First-principles data

the gas-phase protolysis In(CH3O)F2 + CH3OH → In(CH3O)2F + HF; ωB97X-D3(BJ); In-O bond length in the first product (bond formed by the reaction): 1.95 angstrom; MBO(In–O) for the new bond in the first product: 1.01; Hirshfeld atomic charge of indium in product 1: 0.86 e; length of the new hydrogen–fluorine bond in the second reaction product: 0.93 angstrom; Mayer bond index for the H-F bond formed in the second product: 0.97